crystal  symmetry  functional  remark  E_f [eV/atom]
RuPdGe2Si2  R-3m  hybrid DFT (HSE06)  doubtful: it includes the strain energy of another functional's geometry  -0.2
tetragonal LiSr2AgO4  P4/mmm, No. 123  DFT (LDA)  -  -2.2
BaAgBi  P63/mmc  MACE-MPA-0 (machine-learned potential)  -  -0.7
rhombohedral BTl3Al3Sb7  R3m, No. 160  SevenNet-l3i5 (machine-learned potential)  -  0.1
orthorhombic SnSeTe  I212121, No. 24  vdW-DF3-opt1  doubtful: it relaxed to a cell whose proportions differ from the given one's by over 8%  -0.2
tetragonal TiIr4In3  I4/mmm, No. 139  LAK  doubtful: it includes the strain energy of another functional's geometry  -0.4
tetragonal CsLiHgTe2  I-4m2, No. 119  DFT (LDA)  -  -0.8
orthorhombic Fe14AlSn  Cmmm, No. 65  DFT-PBEsol  -  0.0
Pb2NiO3F  P4/nmm  optB86b-vdW  doubtful: it includes the strain energy of another functional's geometry  -1.4
orthorhombic Ta2Nb3Hg  Cmmm, No. 65  hybrid DFT (HSE06)  -  0.1
monoclinic GaInO3  P2/m, No. 10  AM05  doubtful: it includes the strain energy of another functional's geometry  -1.4
Y2HgAl  P4/mmm  DFT (LDA)  -  -0.6
orthorhombic ZrGeW2Si2  Amm2, No. 38  DFT-PBEsol  -  0.0
rhombohedral Hf2ZrSe6  R-3, No. 148  rev-vdW-DF2  -  -1.4
orthorhombic MgRuAl  Amm2, No. 38  hybrid DFT (HSE06)  -  -0.4
monoclinic Ga2Si2Se7  C2/m, No. 12  PBEsol+D3(BJ)  doubtful: it includes the strain energy of another functional's geometry  -0.2
cubic KGa6  Pm-3m, No. 221  DFT (r2SCAN)  -  0.0
LiAlZr2O6  Pmm2  SevenNet-l3i5+D3(BJ) (machine-learned potential)  -  -2.8
rhombohedral CdGaBiTe  R3m, No. 160  PET-OMAD-S (machine-learned potential)  -  -0.1
orthorhombic CaYCo2Si  Imm2, No. 44  MS1  -  -0.2
orthorhombic Ca2MgSe3  Immm, No. 71  DFT-PBEsol  -  -1.8
monoclinic Pt2S2SeTe  Cm, No. 8  r²SCAN+rVV10  -  -0.4
trigonal Ba2Al3FeO8  P3, No. 143  OFR2  -  -2.8
trigonal ZrTi4S10  P-3m1, No. 164  DFT (LDA)  -  -1.6
hexagonal Ca2Cu2PAs  P-6m2, No. 187  DFT (LDA)  -  -0.9
orthorhombic HgMg2ZnTe4  Pmm2, No. 25  hybrid DFT (HSE06)  -  -0.7
Mg3Cu2In2  R-3m  DFT (r2SCAN)  -  -0.1
tetragonal Hg2SnSiAs4  I-42m, No. 121  DFT (LDA)  doubtful: it includes the strain energy of another functional's geometry  0.0
GeRhF6  R-3  BEEF-vdW  doubtful: it includes the strain energy of another functional's geometry  -1.9
V2Mn3Au  P63/mmc  MACE-MPA-0 (machine-learned potential)  -  0.1
BaNiGe3  I4mm  TM  doubtful: it includes the strain energy of another functional's geometry  -0.5
tetragonal Pd4Ir4Si3Ge  I4mm, No. 107  optB88-vdW  doubtful: it includes the strain energy of another functional's geometry  -0.4